Computed values

## a-Si3N4 surface at coverages of 4.3 nm⁻² for F and 4.3 nm⁻² for NH, reaction N-H* + SiMe3(NMe2) → N-SiMe3* + HNMe2 (SiMe3(NMe2) = (dimethylamino)trimethylsilane), simulation cell cross-section 1.16 nm²
r²SCAN+rVV10 results
remark: not checked against measurements; its edge-sharing tetrahedra may be unusually reactive; one patch of a glass that a learned potential made; the slab has a lower form
energy change of reaction from isolated reactants to adsorbed products: -0.94 eV
overall reaction energy, separated reactants to separated products: -0.49 eV
ΔE_des (gaseous product): 0.45 eV

## Hf3Ge2 (space group P4/mbm), after r2SCAN structural relaxation
HSE06 + Boltzmann transport with a constant mean free path results
remark: the same calculation in r2SCAN missed its lab check; a component's sign depends on the scattering that is assumed
ordinary R_H at 295 K (H ∥ a, low-field limit, negative if electron-like): 0.642 ×10⁻¹⁰ m³/C
normal Hall coefficient at 295 K in a weak magnetic field parallel to c (negative for n-type conduction): 3.70 ×10⁻¹⁰ m³/C
ordinary Hall effect (OHE) coefficient averaged over orientations at 295 K (weak field, negative for electrons): 1.66 ×10⁻¹⁰ m³/C

## molybdenum disilicide (space group I4/mmm), freestanding [110]-oriented nanowire, 1.65 nm in diameter,, 72-atom Mo24Si48 repeat unit
r2SCAN results
remark: this method missed its lab check on elements' work functions
work function Φ: 4.45 eV

## C atom adsorbed on the surface of a freestanding 1T-PtSe2 monolayer
rev-vdW-DF2 results
remark: the same atoms are lower as another defect; an unsure charge correction; such values missed their lab check
(+1/+2) thermodynamic transition level above the valence band edge: -0.50 eV
(+1/+2) thermodynamic transition level below the conduction band edge: 1.81 eV
(+2/+1) charge transition level relative to the vacuum level: -6.36 eV

## the reaction CH2CHN* → CHCHN* + H* on Al/Ni-terminated NiAl(110)
RPBE//rev-vdW-DF2 results
E_a from the adsorbed reactant: 0.85 eV

## homogeneous gas-phase protolytic reaction between RhF6 and HI producing RhF5I and HF
transition-state theory with Eckart tunneling on PW6B95-D3(BJ)//ωB97X-D3(BJ) results
remark: the same calculation in ωB97M-V missed its lab check on rates; in ωB97M-V at 300 °C it's limited by collisions, so only an upper bound; needs a change of spin, so may be far slower; overstated, as the saddle lies below the reactants; a path in another spin may be far faster
log₁₀(k_∞/cm³ molecule⁻¹ s⁻¹) at 100 °C for the quartet pathway: -9.6
log₁₀(k_∞/cm³ molecule⁻¹ s⁻¹) at 200 °C for the quartet pathway: -9.6
log₁₀(k_∞/cm³ molecule⁻¹ s⁻¹) at 300 °C for the quartet pathway: -9.5
log₁₀(k_∞/cm³ molecule⁻¹ s⁻¹) at 400 °C for the quartet pathway: -9.5

## scandium trialuminide (space group Pm-3m), Si-for-Al substitution
r2SCAN results
remark: not checked against measurements
Si impurity formation energy, referenced to bulk Si and bulk Al: 0.41 eV

## R3c LiNbO3 with a 180° domain wall on (10-10), the X wall
r²SCAN+rVV10 results
2ξ (tanh wall profile): 2.1 Å

## amorphous InGaZnO4 (cooled at 3 K/ps), In atom (bonded to 6 O at 2.09 to 2.37 Å), defect-free, quenched sample 7
LAK on r²SCAN geometries results
remark: such values missed their lab check, which had only other elements; a learned potential made the glass
¹¹⁵In quadrupolar coupling constant C_Q: 127 MHz

## surface reaction CHCHCHC(a) → CHCHC(a) + CH(a) on ZrSi2(021) terminated by Si (cell with c < a < b)
harmonic transition-state theory on RPBE//rev-vdW-DF2 results
log10 of the forward rate constant in s⁻¹ at 200 °C: 0.4
log10 of the forward rate constant in s⁻¹ at 300 °C: 2.6
log10 of the forward rate constant in s⁻¹ at 400 °C: 4.2
300 °C reverse rate constant per site at unit coverages, log10(k/s⁻¹): -4.2

## amorphous TiO2 surface bearing 4.1 OH groups per nm², reaction O-H* + MoO2Cl2 → O-MoO2Cl* + HCl at a full inhibitor layer of bis(dimethylamino)dimethylsilane (bound by SiMe2(NMe2)2 + H* → SiC4H12N* + C2H7N; 2.0 per nm²), lateral cell area 1.46 nm², under 10 Pa of gas
transition-state theory on r²SCAN+rVV10 results
remark: not checked against measurements; one patch of a glass that a learned potential made; with estimated vibrations
Arrhenius E_a of the reaction from the adsorbed state at 400 °C: 1.23 eV
log10(ν / s⁻¹) of the reaction out of the adsorbed state at 400 °C: 13.2
log10 of the rate constant from the adsorbed state in s⁻¹ at 400 °C: 4.0
decadic logarithm of the reverse reaction rate constant, k in s⁻¹, at 400 °C: 10.2
log10 of the reaction probability per impingement at T = 400 °C: -4.2

## quartz-type germanium dioxide, N-for-O substitution, charge +1, spin 1, about C1 symmetry, nucleus: Ge with 3 O at 1.71 to 1.72 Å and 1 N at 1.95 Å, 1.95 Å from the atom with the most spin
HSE06 results
remark: a lower, rearranged state exists
e²qQ/h of ⁷³Ge: -62.8 MHz
quadrupolar asymmetry parameter η_Q: 0.19
Voronoi spin population of the atom: -0.005 electrons
PAW-sphere s spin population of the atom: -0.006 electrons
l = 1 component of the spin population in the atom's PAW sphere: -0.017 electrons
d-orbital spin population in the atom's PAW sphere: 0.005 electrons

## zinc-blende SiGe (space group F-43m), interstitial C atom, chemically ordered alloy, total spin moment of 0 μ_B in the 0 charge state and 1 μ_B in the -1 charge state
HISS results
remark: such values missed their lab check
emission FWHM at 0 K for electron capture in charge state 0: 0.04 eV
PL FWHM (0 K, hole capture, initial charge -1): 0.13 eV

## V_N defect in the TiN(001)–a-ZrO2–TiN(001) sandwich, 6-fold Ti-coordinated site in the electrode, 4.2 Å from interface 1, 8.6×10¹³ cm⁻²
LAK results
remark: one site in one model; the oxide holds a little charge at the Fermi level; only its sign was checked against measurements
shift of the metal/oxide barrier for electrons (positive toward higher effective work function): -0.03 eV

## Zr-N scission by HCl at an oxidized Zr nitride surface (aqueous, cluster model Zr(OH)3-NHZr(OH)3), explicit solvation by 3 extra waters, 1 molar etchant in preassociated form, bond from metal to entering group formed first
ωB97M-V/C-PCM//B3LYP-D4 results
remark: this method missed its lab check; includes the metal's uptake of water; the metal may hold too few waters; forms with a further bridge, which can be much lower, were left out
G(reactant complex) − G(separated reactants) at 25 °C: -220.9 kJ/mol
Gibbs free energy change at 25 °C from the separated reactants to transition state 1 (Zr-Cl bond-forming step): -206.1 kJ/mol
relative Gibbs energy ΔG of the intermediate (bond uncleaved, incoming non-water group bound to the metal, 25 °C, separated reactants as zero): -256.3 kJ/mol
relative free energy of the product complex (PC) at 25 °C, with the sum of the isolated reactants set to zero: -296.2 kJ/mol

## GaF3(01-12) at its fivefold site, reaction Ga* + 3 F* + 3 HI(g) → Ga vacancy + GaI3(g) + 3 HF(g) at a top Ga atom (originally bonded to 5 F), 2.01 nm² cell
ωB97M-V//r²SCAN+rVV10 results
remark: r2SCAN+rVV10 missed its lab check on which materials etch
overall ΔE per removed atom: 2.83 eV